| crystal | symmetry | case | observed | theory | remark | result |
|---|---|---|---|---|---|---|
| In7AlP7As | Pm | - | - | DFT (LDA) | - | calculated width of the largest electronic gap close to E_F 0.366 eV; calculated energy gap between occupied and unoccupied states 0.366 eV |
| SiGe | P2_1/m | Bi on the Si site (next to 1 Ge and 3 Si), 1-in-16 replacement | Si0.5Ge0.5 (alloy, amorphous): optical gap = 1.45 eV (film, hydrogenated a-Si,Ge:H, about 50 at.% Ge, glow discharge, Tauc plot) | mTASK | - | calculated width of the largest electronic gap close to E_F 0.841 eV; calculated energy gap between occupied and unoccupied states 0.000 eV |
| In7GaP6As2 | Pm | - | - | AM05 | - | calculated width of the largest electronic gap close to E_F 0.338 eV; calculated energy gap between occupied and unoccupied states 0.338 eV |
| sodium iron aluminum hydride (NaFeAlH6) | P312 | - | - | hybrid DFT (HSE06) | - | calculated width of the largest electronic gap close to E_F 3.508 eV; calculated energy gap between occupied and unoccupied states 3.508 eV |
| beryllium copper chloride (BeCu2Cl4) | I-42m | - | - | DFT (PBEsol) | - | calculated width of the largest electronic gap close to E_F 2.183 eV; calculated energy gap between occupied and unoccupied states 2.183 eV |
| francium lutetium fluoride (Fr3LuF6) | I4/m | - | - | RS-DDH | - | calculated width of the largest electronic gap close to E_F 9.535 eV; calculated energy gap between occupied and unoccupied states 9.535 eV |
| magnesium platinum oxide (MgPtO3) | R3c | - | - | DD-RSH-CAM | - | calculated width of the largest electronic gap close to E_F 3.167 eV; calculated energy gap between occupied and unoccupied states 3.167 eV |
| Li4TeO5 | P-1 | F substituting for O (site 5 of 5), 1 in 20 | - | HISS | - | calculated width of the largest electronic gap close to E_F 2.309 eV; calculated energy gap between occupied and unoccupied states 2.164 eV; total spin moment m_s of the cell 1 Bohr magnetons; maximum local spin moment 0.208 Bohr magnetons |
| strontium hafnium oxide (SrHfO3) | R-3c | - | SrHfO3 (cubic perovskite, Pm-3m): band gap = 6.1 eV | DFT (LDA) | - | calculated width of the largest electronic gap close to E_F 3.978 eV; calculated energy gap between occupied and unoccupied states 3.978 eV |
| indium gallium aluminum arsenide (In3Ga3AlAs7) | P1 | neutral As-on-In antisite defect (site 2 of 3), 28-atom simulation cell | - | hybrid DFT (HSE06) | - | calculated width of the largest electronic gap close to E_F 0.387 eV; calculated energy gap between occupied and unoccupied states 0.387 eV |
| barium strontium vanadium oxide (Ba2SrV2O8) | R-3m | neutral Sr-on-Ba antisite defect, 26-atom simulation cell | - | RS-DDH | - | calculated width of the largest electronic gap close to E_F 6.133 eV; calculated energy gap between occupied and unoccupied states 6.133 eV |
| calcium zirconium tin nitride (Ca2ZrSnN4) | P2/m | In on the Ca site (site 2 of 2), 1-in-8 replacement | - | r2SCAN+SOC | - | calculated width of the largest electronic gap close to E_F 1.640 eV; calculated energy gap between occupied and unoccupied states 0.000 eV |
| Hf2TiSSe5 | Cm | Br on the Se site (site 5 of 5), 1-in-15 replacement | - | vdW-DF-cx | - | calculated width of the largest electronic gap close to E_F 0.352 eV; calculated energy gap between occupied and unoccupied states 0.000 eV |
| hexagonal Mg3BN3 | - | Hf on the Mg site (3-fold site), 1-in-18 replacement | - | hybrid DFT (HSE06) | doubtful: the moment doesn't fit the electron count, so bands are partly filled on this k-mesh | calculated width of the largest electronic gap close to E_F 1.306 eV; calculated energy gap between occupied and unoccupied states 0.000 eV; total spin moment m_s of the cell 1 Bohr magnetons; maximum local spin moment 0.184 Bohr magnetons |
| Al6As5Sb | R3 | neutral Sb-on-As antisite defect (site 2 of 3), 48-atom simulation cell | - | MVS | - | calculated width of the largest electronic gap close to E_F 2.235 eV; calculated energy gap between occupied and unoccupied states 2.235 eV |
| SiO2 | I-42d | Au on the Si site, 1-in-16 replacement | undoped SiO2 (amorphous, fused silica): band gap = 9.0 eV (298 K) | SCAN0 | - | calculated width of the largest electronic gap close to E_F 2.777 eV; calculated energy gap between occupied and unoccupied states 1.718 eV; total spin moment m_s of the cell 1 Bohr magnetons; maximum local spin moment 0.277 Bohr magnetons |